HISS run on α-quartz SiO2, C atom occupying a Si lattice site next to a vacant O site, N↑ − N↓ equivalent to 0 μB at q = +2 and 1 μB at q = +1, higher-lying local minimum at q = +1 (remark: one charge is never the lowest (negative U); an unsure charge correction; such values missed their lab check) finished: emission bandwidth at 0 K for electron capture by a center of charge +2 = 0.55 eV, emission linewidth at 0 K for hole capture by the +1 charge state = 0.98 eV
r2SCAN run on amorphous In-Ga-Zn oxide (In:Ga:Zn = 1:3:6), O atom (bonded to 2 Ga and 1 Zn; 3.15 Å from the defect) at an O vacancy holding two H (charge +2; as one H on metal and a hydroxyl; the missing O was bonded to 2 Ga and 1 Zn; nearest metals Ga at 1.8 Å, Ga at 1.9 Å, Zn at 2.6 Å, Zn at 3.2 Å and Ga at 3.4 Å) (remark: not checked against measurements; a learned potential made the glass; without the cell's charged background, about 0.2 eV higher per unit of positive charge; with the core hole its sign may differ) finished: O 1s binding energy shift without final-state effects, relative to the O average in the defect-free film = -0.45 eV, defect-induced initial-state shift in the O 1s binding energy of the same atom = 0.13 eV
r²SCAN molecular dynamics run on GaP (No. 216), Ga PKA, [-1 -0.72 0.65] recoil in a 144-atom cell at 0 K, 4-fold P coordination, launched 11° from the vector to a bonded neighbour, initial line of flight passing 0.5 Å from the P atom 2.3 Å ahead finished: peak displacement of the struck atom (17.2 eV recoil) = 2.76 Å, peak displacement of the struck atom (18.8 eV recoil) = 2.89 Å, peak displacement of the struck atom (20.6 eV recoil) = 3.04 Å
ωB97M-V/SMD//B3LYP-D4 run on the second transition state in the aqueous cleavage of the Hf-O bond of HfF3-OHf(OH)3 (a cluster model of HfO2) by F⁻, 3 further explicit waters, etchant at 1 mol/L, a path on which the metal first binds the new group; at this point: Hf-O breaks finished: Wiberg bond order (WBO) of the hafnium–oxygen bond to the leaving group = 0.06, IAO charge on the central Hf atom = 1.95 e, charge of the departing O atom in the intrinsic atomic orbital basis = -0.90 e
DD-r²SCAN run on wurtzite AlN (No. 186), Ir atom occupying an Al lattice site, total magnetic moment 1 μB for q = -3 and 0 μB for q = -4 (remark: an unsure charge correction; such values missed their lab check) finished: emission linewidth at 0 K for hole capture by the -4 charge state = 0.43 eV
HISS run on zinc blende GaAs, Os atom occupying a Ga lattice site, total magnetic moment 0 μB for q = +1 and 1 μB for q = 0 (remark: from an extrapolated curve; such barriers missed their lab check, and real ones can be far lower) finished: classical electron trapping barrier from configuration-coordinate potential energy curves, defect charge +1 before capture = 0.72 eV
PBEsol on HSE06 geometries run on wurtzite GaN (No. 186), Fe atom occupying a Ga lattice site next to an O atom occupying a N lattice site, charge 0, spin 2, about Cs symmetry, nucleus: Ga with 4 N at 1.90 to 1.96 Å, 3.28 Å from the atom with the most spin finished: CQ(⁶⁹Ga) = -14.0 MHz, spin-up minus spin-down electron count in the atom's Voronoi cell = 0.002 electrons
r²SCAN ΔSCF run on In-Zn-O in the amorphous phase (In:Zn at. ratio 1:3), Zn atom (with a share of the trapped electrons; neighbours O at 1.92 and 1.94 Å; nearest metal Zn at 2.39 Å; 1.74 Å from the defect) at an O vacancy with one H 3.9 Å away (charge -1; as H on metal; the missing O was bonded to 1 In and 3 Zn; the metals nearest to the vacant site are Zn at 1.5 Å, Zn at 1.7 Å, Zn at 1.8 Å, Zn at 2.6 Å and Zn at 2.9 Å) (remark: not checked against measurements; a learned potential made the glass; metals trap two of the electrons, and in HSE06 such forms are almost never as stable as charge +1; without the cell's charged background, about 0.2 eV higher per unit of positive charge) finished: Zn 2p XPS binding energy shift vs. the mean over Zn atoms in the defect-free film = 0.51 eV
ωB97M-V//r²SCAN+rVV10 run on NiF2(110) facet, reaction Ni(HCOO)2* → Ni vacancy + Ni(HCOO)2(g) at a top Ni atom (originally bonded to 5 F), cell area 1.20 nm² (remark: not checked against measurements; another spin state is close in energy) finished: desorption energy of the etching product = 6.00 eV
G0W0@ωB97X-D3(BJ)//ωB97X-D3(BJ) run on gaseous GeFI2, name: fluorodiiodogermyl radical (remark: not checked against measurements) finished: ionisation energy of occupied level 13, counted from the highest, degenerate levels grouped = 18.0 eV, ionisation energy of occupied level 14, counted from the highest, degenerate levels grouped = 21.5 eV, ionisation energy of occupied level 15, counted from the highest, degenerate levels grouped = 22.2 eV, ionisation energy of occupied level 16, counted from the highest, degenerate levels grouped = 36.0 eV
r2SCAN run on Ga-Zn-O in the amorphous phase (Ga:Zn at. ratio 1:5), O atom (neighbours Zn at 1.86 Å (which has 3 O), Zn at 1.99 Å (4 O), Zn at 2.05 Å (4 O), Zn at 2.08 Å (5 O); 4.0 Å from the defect) at interstitial H (charge -1; as H on metal; nearest metals Zn at 1.6 Å, Zn at 1.7 Å, Zn at 3.1 Å, Zn at 3.5 Å and Ga at 3.5 Å) (remark: such values missed their lab check; a learned potential made the glass; usually not the lowest form at this charge; includes a lasting rearrangement of the glass) finished: ¹⁷O NMR quadrupolar coupling parameter C_Q = -2.79 MHz, electric field gradient asymmetry parameter = 0.66
ωB97M-V//ωB97X-D3(BJ) run on gas-phase ligand exchange between Sb(N(CH3)2)3 and AlH3 yielding SbH(N(CH3)2)2 and AlH2(N(CH3)2) (remark: not checked against measurements) finished: enthalpy of the singlet transition state relative to the separated reactants at 298 K = -82.5 kJ/mol
r²SCAN+rVV10 run on monoclinic HfO2(001) hydroxylated to 7.6 bridging OH/nm², reaction O-H* + (O)2SiCl2* → (O)3SiCl* + HCl (later ligand exchange; following O-H* + SiCl4 → O-SiCl3* + HCl and then O-H* + O-SiCl3* → (O)2SiCl2* + HCl; the grafted Si is bonded to three O of the surface), simulation cell of area 1.06 nm² (remark: the saddle covers only part of the step; the saddle may be that of another motion) finished: TS bond length of the new H-Cl bond = 1.41 Å, saddle-point distance R(O···H) of the bond broken in the reaction = 1.40 Å, saddle-point distance R(Si···Cl) of the bond broken in the reaction = 4.20 Å, saddle-point distance R(Hf···Cl) of the bond broken in the reaction = 6.32 Å
HSE06-D3//r²SCAN+rVV10 run on acetylacetone (enol) adsorbed on bare rutile GeO2(110), coverage 0.93 per nm², reacted: split into C5H7O2 (on Ge) and H (on O), 1 O-H bond opened (remark: depends on the slab's thickness; other products may be lower) finished: ΔE_ads, reactive, from the gas phase (exothermic < 0) = -2.55 eV
LAK on r²SCAN geometries run on a-InGaZnO (In:Ga:Zn = 5:1:6), In atom (neighbours O at 2.05, 2.05 and 2.14 Å; nearest metal Zn at 3.34 Å; 1.96 Å from the defect) with the most spin in its sphere at an O vacancy with one H 2.7 Å away (charge 0; as H on metal; the missing O was bonded to 2 In and 2 Zn; the metals nearest to the vacant site are In at 2.0 Å, Zn at 2.0 Å, In at 2.2 Å, Zn at 2.7 Å and Ga at 3.6 Å) (remark: a learned potential made the glass; this form is never the stable one in HSE06) finished: atomic s spin population ρs in the PAW sphere = 0.159 electrons, l = 1 projected spin population in the atom's PAW augmentation sphere = 0.122 electrons, d-orbital spin population in the atom's PAW sphere = -0.009 electrons
HSE06 at r²SCAN's lattice run on HfZrO4 (Pc), interstitial O next to interstitial O, polar orthorhombic phase, Hf and Zr in alternate (001) planes, charge 0, at a 3-fold site of O, C1 symmetry, local vibrational mode: the highest of 2, mainly a stretch of O-O (remark: its lab check passed, but had no case like this; the structure may be metastable in r2SCAN) finished: harmonic frequency ω = 1048 cm⁻¹
TASK on r²SCAN+rVV10 geometries run on 2H-stacked MoTe2 (P63/mmc) in which selenium substitutes for 2.08% of the tellurium atoms (impurity density 5.4×10²⁰ cm⁻³), bulk layered material, ordered neutral dopants, lattice constants fixed at pristine r2SCAN+rVV10 values, SOC neglected (remark: not checked against measurements) finished: energy of the conduction valley at K relative to the band edge in the undoped host = 0.027 eV, doping-induced change in the separation of the K conduction valley from the CB minimum = -0.018 eV, energy of the K valence-band valley below the valence-band maximum in the undoped host = 0.038 eV, doping-induced change in the K valence valley depth beneath the valence band top = 0.015 eV
r2SCAN run on Nb3Al (No. 223), freestanding (110) thin film (t = 0.64 nm), atomic layers: 7, termination: Nb on Al (both faces), unrelaxed first interlayer spacing: 0.92 Å, temperature: 300 K, current direction: [001] (remark: not checked against measurements) finished: width-normalized ballistic conductance = 3.80 G₀/nm, ballistic Landauer conductance per cross-sectional area G/A = 0.457 ×10¹⁵ S/m², per-area ballistic conductance ratio (G/A)/(G/A)_bulk = 0.474, σ/σ_bulk in the constant relaxation time approximation with τ = τ_bulk = 0.483
r²SCAN+rVV10 run on clean Cu(111) surface, B atom (in B2H5; bonded to 3 H and B, and to 3 Cu of the surface) of the adsorbed product of the step B2H6 → H* + B2H5* (B2H6 dissociates at its B-H bond), adsorbed at a surface density of 1.14 × 10¹⁴ per cm² (remark: the product may have lower forms) finished: shortest B–H bond length = 1.24 Å, B-H bond length (max) = 1.33 Å, r(B-B) = 1.77 Å, closest B–Cu contact distance to the surface = 2.12 Å, longest B–Cu bond length to the surface = 2.21 Å, height relative to the topmost heavy atom of the surface before adsorption = 1.7 Å
HSE06 ΔSCF on r²SCAN+rVV10 geometries run on Si0.5Ge0.5(100)-(2×1) with the dangling bond of every dimer atom saturated by one H, Cl atom (in Cl3Zr; bonded to Zr; one of 3 alike) of the adsorbed product of the step Si-H* + ZrCl4 → Si-ZrCl3* + HCl, adsorbed at a surface density of 0.82 × 10¹⁴ per cm² (remark: not checked against measurements; one random arrangement of the alloy; the product may have lower forms) finished: Cl 2p3/2 binding energy shift relative to Cl bonded to Zr in gas-phase ZrCl4 = -2.01 eV
r2SCAN run on a-InGaZnO (In:Ga:Zn = 4:1:1), In atom (bonded to 5 O; to 6 O without the defect; 2.55 Å from the defect) at an O vacancy with one H 2.6 Å away (charge -1; as H on metal; the missing O was bonded to 3 In and 1 Zn; the metals nearest to the vacant site are Ga at 1.7 Å, In at 1.7 Å, In at 2.5 Å, In at 2.9 Å and Zn at 3.2 Å) (remark: not checked against measurements; a learned potential made the glass; metals trap two of the electrons, and in HSE06 such forms are almost never as stable as charge +1; without the cell's charged background, about 0.2 eV higher per unit of positive charge; with the core hole its sign may differ) finished: In 1s binding energy shift without final-state effects, relative to the In average in the defect-free film = 0.33 eV, defect-induced initial-state shift in the In 1s binding energy of the same atom = 0.50 eV
HSE06 run on sapphire (Al2O3), Ge atom occupying an Al lattice site next to a Si atom occupying an Al lattice site, charge -1, spin 1/2, about C3 symmetry, nucleus: O with 3 Al at 1.80 to 1.87 Å and 1 Ge at 2.04 Å, 2.04 Å from the atom with the most spin, mean of 3 alike (remark: this charge is never the stable one) finished: local p-channel spin population (PAW-sphere projection) = 0.008 electrons
LAK on r²SCAN geometries run on amorphous phase of InGaZnO4 (270 K/ps quench), In atom (bonded to 5 O; 2.72 Å from the defect) at interstitial H (charge +1; as a hydroxyl; nearest metals Zn at 2.6 Å, In at 2.6 Å, In at 2.7 Å, Zn at 2.9 Å and Ga at 3.2 Å) (remark: such values missed their lab check, which had only other elements; a learned potential made the glass; includes a lasting rearrangement of the glass) finished: quadrupole coupling constant C_Q of ¹¹⁵In = 208 MHz
ωB97M-V//ωB97X-D3(BJ) run on formation of WO2Cl and GeH3Cl from WO2Cl2 and GeH3 via gas-phase abstraction (remark: this method missed its lab check on activation energies; the saddle lies below the separated products; strong spin-orbit coupling is left out) finished: 298 K activation enthalpy for the doublet channel measured from the separated-reactant asymptote = 10.5 kJ/mol